Task: estimate the HSE06 hybrid DFT result for rhombohedral CdSnCl₆ [R-3].
Answer: lattice constant a 6.385 angstrom, c-axis lattice parameter 17.40 angstrom, crystal density 3.599 g/cm^3 and mean nearest-neighbour distance 2.477 angstrom

Q: What does TM give for orthorhombic Mg₂ZnAs₂ [Ibam] (uniaxial strain ε = -3% along [001]) (remark: doubtful: the gap is so narrow that the bands may be crossed or inverted)?
A: The computed bandgap energy is 0.02 eV.

Q: What does GGA-PBEsol give for monoclinic InB₃NP₃ [Pm]?
A: The V/N is 13.1 Å3/atom.

Q: What does r2SCANh give for rhombohedral In₂S₃ [R-3c] (uniaxial strain ε = -0.75% along [0001])?
A: The computed lowest direct bandgap is 1.895 eV.
When unstrained In2S3 (β, I41/amd) is measured, the smallest direct gap is 2.03 eV (300 K, optical).

Q: What does r2SCAN meta-GGA give for orthorhombic FeRuO₄ [Imm2] (remark: doubtful: the cell isn't fully relaxed)?
A: The DOS near EF (about ±0.4 eV) is 0.336 states/eV per atom, the spin polarisation in the vicinity of the Fermi level is 3.22 % and the highest spin moment of any atom is 3.720 Bohr magnetons.

Task: estimate the HSE06 hybrid DFT result for hexagonal CoAl₃ [P6₃/mmc].
Answer: DOS near EF (about ±0.2 eV) 0.139 states/eV per atom

Q: What does r2SCAN-L give for Lu2SiSe [R-3m]?
A: The E_form is -1.32 eV per atom.

Q: What does BLYP give for rhombohedral Ga₄BAs₄Sb [R3m] (keeping the Ga₄BP₄Sb lattice)?
A: The DOS near EF (about ±0.2 eV) is 0.047 states/eV per atom.

Q: What does r2SCAN+rVV10 give for monoclinic C₁₀H₂F₂O₂S₂ [C2/c]?
A: The computed lowest direct bandgap is 1.144 eV.

Task: estimate the GGA-PBEsol result for hexagonal Ti₄PbSiC₂ [P-6m2].
Answer: C33 285.1 GPa, C44 107.0 GPa, νH 0.222, polycrystalline longitudinal sound velocity 6.605 km s⁻¹, transverse acoustic velocity vT in polycrystalline form 3.947 km s⁻¹ and ΘD (elastic) 541.2 K

Q: What does GGA-PBEsol give for tetragonal Fe₂NiAl₃ [P4/mmm]?
A: The reflectance R at λ = 589 nm is 52.15 %, the refractive index at 589 nm is 2.378, the optical constant k at λ = 589 nm is 2.910, the refractive index at 193 nm is 2.297 and the optical constant k at λ = 193 nm is 2.307.

Q: What does OFR2 give for monoclinic Ni₂Pd₈Ga [C2/m] (spins antiparallel between neighbouring (110) planes)?
A: The magnetic moment per atom is 0.00 μB/atom.